With r2SCAN+rVV10, we obtain for polar orthorhombic (Pca21) HfO2 with Sc on 12.5% of the cation sites and Ta on 12.5% of the cation sites (stress-free, one quasi-random Hf24Sc4Ta4O64 cell) an average Born effective charge of Sc of 4.01 e, an average Born effective charge of Hf of 5.24 e, an average Born effective charge of Ta of 6.22 e and an average Born effective charge of O of -2.60 e. Calculations on a freestanding (201)-oriented antipolar Pbca HfO₂ thin film with a thickness of 8 cation layers (orientation given in the axes of a 10.0 × 5.2 × 5.0 Å cell, both faces clean) with r2SCAN+rVV10 (remark: not checked against measurements; the k-mesh can miss a band edge) yield an electron affinity from the bulk CBM, averaged over both surfaces of 1.63 eV. With HSE06-D3(BJ)//r2SCAN+rVV10, we obtain for MoCl5 adsorbed on a full inhibitor layer of benzotriazole (bound by benzotriazole + OH* → C6H4N3* + H2O; 2.1 per nm²) on amorphous SiO₂ surface with an OH density of 4.1 nm⁻² (1.45 nm² of surface per supercell) (remark: not checked against measurements; one patch of a glass that a learned potential made; the slab has a lower form) a molecular adsorption energy (negative if bound) of -1.04 eV. With r²SCAN, we obtain for a Ga atom (bonded to 4 O; 3.79 Å from the defect) at interstitial H (charge -1; as H on metal; nearest metals Zn at 1.7 Å, Zn at 1.7 Å, In at 3.0 Å, In at 3.2 Å and Ga at 3.3 Å) in a-InGaZnO (In:Ga:Zn = 3:1:2) (remark: such values missed their lab check; a learned potential made the glass; the structure isn't a minimum in HSE06; usually not the lowest form at this charge; includes a lasting rearrangement of the glass) a ⁷¹Ga C_Q of -13.1 MHz and a η (EFG) of 0.30. Calculations on gaseous Sn(vinyl)4 (name: tetravinyltin) with ωB97X-D3(BJ) yield a zero-point energy of 4.594 eV. Calculations on the reaction Ru(dmbd)(CO)3 → C9H9O3Ru* + H* (by C-H scission, on the surface's metal atoms; Ru(dmbd)(CO)3 = tricarbonyl(2,3-dimethylbutadiene)ruthenium) on Ru(0001) surface covered by a quarter monolayer of oxygen on hcp sites in a (2×2) pattern (surface cell area 1.01 nm², p = 10 Pa) with transition-state theory on r2SCAN+rVV10 (remark: this method missed its lab check on sticking probabilities; with estimated vibrations) yield a log10 of the prefactor of the reaction from the adsorbed state in s⁻¹ at 250 °C of 13.1 and a base-10 logarithm of the unimolecular rate constant from the adsorbed state in s⁻¹ at 250 °C of -3.7. Calculations on an O atom (bonded to 1 In, 1 Ga and 1 Zn; 2.98 Å from the defect) at an O vacancy holding one H (charge -1; as H on metal; the missing O was bonded to 1 Ga and 2 Zn; nearest metals Ga at 1.9 Å, Zn at 2.0 Å, Zn at 2.5 Å, Zn at 3.5 Å and Zn at 3.6 Å) in a-InGaZnO (In:Ga:Zn = 1:1:4) with LAK on r2SCAN geometries (remark: such values missed their lab check; a learned potential made the glass; metals trap two of the electrons, and in HSE06 such forms are almost never as stable as charge +1; includes a lasting rearrangement of the glass) yield a ¹⁷O QCC (C_Q) of -3.86 MHz. With r²SCAN, we obtain for interstitial O paired with Si substituting for Cu in Cu (copper) (Fm-3m, #225) (108-atom host supercell) a Si–O distance in the lowest-energy configuration found of 1.67 Å. Calculations on the reaction [C4H9O3P]H* + HfCl4 → [C4H9O3P]HfCl3* + HCl at a full inhibitor layer of butylphosphonic acid (bound by BuPO3H2 + OH* → PC4H10O3* + H2O; 5.6 per nm²) on model native oxide of Cu: Cu₂O(100), bridging OH coverage 5.6 per nm² (1.43 nm² of surface per supercell) with optB88-vdW//r2SCAN+rVV10 (remark: not checked against measurements; from a constrained structure, not a true saddle) yield a transition-state level, with the zero of energy at the separated reactants of 4.07 eV and a reaction barrier from the adsorbed state of 4.49 eV. Calculations on vacant O site in amorphous In–Zn oxide (In:Zn = 2:1) (independent structural model 7 with 168 atoms) with HSE06 + transition-state theory with r2SCAN prefactors (remark: a learned potential made the glass; not checked against measurements; corrected for the glass's own relaxation) yield a log D (base 10, D in cm²/s) for the +2 charge state at 100 °C of -17.9, a log D (base 10, D in cm²/s) for the +2 charge state at 200 °C of -14.5, a log D (base 10, D in cm²/s) for the +2 charge state at 300 °C of -12.3 and a log D (base 10, D in cm²/s) for the +2 charge state at 400 °C of -10.8. With rev-vdW-DF2, we obtain for cyclo[C(CH3)CH2CH2CH2CH2CH] adsorbed on Mo(110) a shortest H-Mo distance (adsorbate H, surface Mo) of 1.94 Å, a shortest C-Mo distance (adsorbate C, surface Mo) of 2.21 Å, a length of the longest C-C bond within the adsorbed species of 1.54 Å and a longest C-H bond length in the adsorbate of 1.19 Å. With r2SCAN+rVV10, we obtain for CH2F2 adsorbed on bare Si(100), with buckled dimers (p(2×2)) (coverage 0.85 per nm², intact) (remark: this method missed its lab check) a binding energy to the surface (negative if bound) of -0.32 eV.